| compound | symmetry | system | method | remark | Hf-177 isotropic HFCC [MHz] | dipolar ¹⁷⁷Hf hyperfine coupling constant T (A∥ = a_iso + 2T) [MHz] |
|---|---|---|---|---|---|---|
| monoclinic HfO2 | P21/c | Sr on Hf's site next to a vacancy of O, charge -1, spin 1/2, on the O site with 3 Hf at a mean 2.08 Å, about C1 symmetry, nucleus: Hf with 6 O at 2.05 to 2.18 Å, with the most spin | PBEsol on HSE06 geometries | hardly checked against measurements for such a metal; the orbital term is left out, and may be large; the isotropic part lacks core polarization | 226 | 14.2 |